DFT results

Formula & Space group & Functional & a [Å] & Unit-cell edge length b [Å] & c-axis length [Å] & Density [g/cc] & Mean distance to the closest neighbouring atom [Å] \\
\hline
Nb3MoCo2 & Fmm2 & r²SCAN & 4.931 & 8.582 & 8.499 & 9.097 & 2.543 \\